| Formula | Symmetry | Functional | Result |
|---|---|---|---|
| Hf₃NiIr₂ZnAl₂ | Amm2, orthorhombic | r2SCAN | N(E_F) with SOC 0.56 per eV per atom; spin-orbit-corrected cohesive energy E_coh 5.72 eV per atom |
| CsAgCu2S2 | C2/m | r2SCAN+rVV10 | formation energy -0.56 eV per atom |
| H6Si2O | P212121 | r2SCAN+rVV10 | energy above hull (E_hull) 53 meV atom⁻¹; cohesive energy E_c 3.40 eV per atom; ρ_calc 1.23 g/cm³ |
| SrHf4S8 | C2/m | r2SCAN+rVV10 | average atomic basin volume of strontium from Bader analysis 20.4 Å^3; average atomic basin volume of hafnium from Bader analysis 12.4 Å^3; average atomic basin volume of sulfur from Bader analysis 30.4 Å^3 |
| VMo₈ | I4/mmm, tetragonal | r2SCAN | optical absorption per unit volume of a small spherical particle in water between 400 and 700 nm 9.3 μm²/μm³; optical absorption per unit volume of a small spherical particle in water between 700 and 1350 nm 4.0 μm²/μm³ |
| calcium acetylide (CaC₂) | I4/mmm, tetragonal | r2SCAN | m_e* (∥ ab) 0.57 mₑ; conduction-band effective mass along c 0.33 mₑ |
| LiZn₁₃ | Fm3̄c, cubic | r2SCAN | shortest Zn–Zn bond length 2.52 Å; nearest-neighbour Li–Zn distance 3.49 Å |
| Sc₈SiTe₄Se₃ | R3̄m, rhombohedral | r2SCAN | real relative permittivity (n² − k²) at 633 nm 3.0; imaginary relative permittivity (2nk) at 633 nm 8.0 |
| Au₆Zn₂Ge | C2/m, monoclinic | r2SCAN | cell volume per atom 17.1 Å3/atom |
| Sc2NiGe3 | Cm | r2SCAN | absorptive part of the interband relative permittivity at 0.5 eV 92; absorptive part of the interband relative permittivity at 0.75 eV 54; absorptive part of the interband relative permittivity at 1 eV 39; absorptive part of the interband relative permittivity at 1.25 eV 31; absorptive part of the interband relative permittivity at 1.5 eV 26; absorptive part of the interband relative permittivity at 2 eV 23 |
| Rb2B2P2S9 | Pmn21 | r2SCAN+rVV10 shifted to the HSE06 gap | optical absorption edge at 1 μm⁻¹ (direct transitions only) 3.79 eV; calculated offset of the absorption onset above the band gap 0.28 eV; optical absorption edge at 10 μm⁻¹ (direct transitions only) 4.71 eV; direct optical absorption coefficient α at λ = 589 nm 0.00 per μm; photovoltaic efficiency limit of a 0.5 μm film from direct optical transitions 0.5 % |
| Fr₂NaInBi₂ | Ibam, orthorhombic | r2SCAN+rVV10 | electric field gradient V_zz at Fr -7.82 ×10²¹ V/m²; asymmetry parameter η of the Fr EFG tensor 0.24; electric field gradient V_zz at Na 0.69 ×10²¹ V/m²; asymmetry parameter η of the Na EFG tensor 0.22; unsigned quadrupole coupling constant (QCC) of Na 1.73 MHz; Na NQR frequency ν_NQR (highest line) 0.873 MHz |
| C₈H₆Br₂Cu₂N₄ | P2₁/c, monoclinic | r2SCAN+rVV10 | B/G 3.09; longitudinal elastic wave velocity (v_l) 3.27 km s⁻¹; shear-wave speed c_s 1.55 km s⁻¹; Debye velocity 1.75 km s⁻¹; Debye temperature (Θ_D) 226 K; glass limit of κ_lat 0.67 W/(m·K) |
| Mn₅Fe₅Si₆ | Amm2, orthorhombic | r2SCAN | cell volume per atom 12.0 Å3/atom |
| Mg₄AlSn | P4/mmm, tetragonal | r2SCAN | absorptive part of the interband relative permittivity at 3 eV 19; absorptive part of the interband relative permittivity at 5 eV 2.9 |
| TlSrCeCl₆ | P3̄1c, trigonal | r2SCAN+U | saturation magnetization 0.037 T |